First-principles data

| crystal | space group | functional | result |
|---|---|---|---|
| Bi₂CuUS₆ | R3, no. 146 | r2SCAN+rVV10 | electrons per atom (filled shells, Bi 6s) 1.9; band centre from the valence band top (filled shells, Bi 6s) -10.09 eV; electrons per atom (filled shells, Bi 6p) 2.1; electrons per atom (filled shells, Cu 3d) 9.7; band centre from the valence band top (filled shells, Cu 3d) -1.27 eV; electrons per atom (filled shells, U 6d) 2.6 |
| SrMoCoP₂ | I4̄m2, no. 119 | r²SCAN | electrons per atom (filled shells, Mo 4d) 5.6; band centre from the Fermi level (filled shells, Mo 4d) -2.94 eV; electrons per atom (filled shells, Co 3d) 7.9; band centre from the Fermi level (filled shells, Co 3d) -2.17 eV; electrons per atom (filled shells, P 3p) 3.9; band centre from the Fermi level (filled shells, P 3p) -4.14 eV |
| ZnInGa5 | P4/mmm | r²SCAN | electrons per atom (filled shells, Ga 4s) 1.2; band centre from the Fermi level (filled shells, Ga 4s) -5.67 eV; electrons per atom (filled shells, Ga 4p) 2.0; band centre from the Fermi level (filled shells, Ga 4p) -4.21 eV |
| Ca₅PbCl₁₂ | C2/m, no. 12 | r2SCAN+rVV10 | electrons per atom (filled shells, Pb 6s) 2.0; band centre from the valence band top (filled shells, Pb 6s) -5.70 eV; electrons per atom (filled shells, Pb 6p) 1.3; electrons per atom (filled shells, Cl 3p) 5.7; band centre from the valence band top (filled shells, Cl 3p) -1.77 eV |